Simulation summary

MoSeTe in P63mc by MACE-MPA-0+D3(BJ) (machine-learned potential) -> lowest zone-center optical phonon frequency (negative if imaginary) 21.10 1/cm
AlN (aluminum nitride), 2D form by rev-vdW-DF2 -> lowest zone-center optical phonon frequency (negative if imaginary) 420.6 1/cm
LiIr in P-6m2 by DFT (PBEsol) -> lowest zone-center optical phonon frequency (negative if imaginary) 193.8 1/cm
CuCsClI in P4/mmm by DFT (PBEsol) -> lowest zone-center optical phonon frequency (negative if imaginary) -129.7 1/cm
MgCu2-type ZrV2, biaxially strained by +2.4% in the (001) plane, cell otherwise fixed by DFT (PBEsol) -> lowest zone-center optical phonon frequency (negative if imaginary) 60.17 1/cm
LiNbO3 (LN) in Pm-3m by LAK -> lowest zone-center optical phonon frequency (negative if imaginary) -237.7 1/cm
B1 zinc(II) oxide, biaxially strained by -2% in the (110) plane by DFT (PBE) -> lowest zone-center optical phonon frequency (negative if imaginary) 200.5 1/cm, ε_∞ (isotropic average) 5.433 [expt.: unstrained ZnO (P63mc): electronic permittivity = 3.7 (optical frequencies)]
defect chalcopyrite zinc indium selenide by DFT (PBEsol) -> lowest zone-center optical phonon frequency (negative if imaginary) 64.85 1/cm
WC-type MoN in P-6m2 by optB88-vdW -> lowest zone-center optical phonon frequency (negative if imaginary) 465.5 1/cm
TiN (titanium mononitride), uniaxially strained by +0.75% along [110] by MEAM (force field) -> lowest zone-center optical phonon frequency (negative if imaginary) 464.1 1/cm
AgCu3O2 in R-3m, under 4 GPa by DFT (PBEsol) -> lowest zone-center optical phonon frequency (negative if imaginary) 70.93 1/cm
ZrSi3C2Ge2 in Pmm2 by PET-MAD-S 1.6 (machine-learned potential) -> lowest zone-center optical phonon frequency (negative if imaginary) 53.13 1/cm